Computed values

Q: What does DFT (PBEsol) give for the band of the rock of CH3 bonded to Si (the highest in wavenumber of 3 such; 3 modes per cell) at the reacting site before the step O-SiMe3* + [AlMe2(OiPr)]2 → O-Al2Me3(OiPr)2* + SiMe4 (earlier: SiMe3(NMe2) binds at O-H and loses NMe2 as HNMe2) on hydroxylated α-cristobalite SiO₂(101) (single silanols, 4.9 OH/nm²) (1.6 nm² surface cell) (remark: not checked against measurements; rough, from few k-points)?
A: The total in-plane IR intensity per cell (both components added) is 350 km/mol.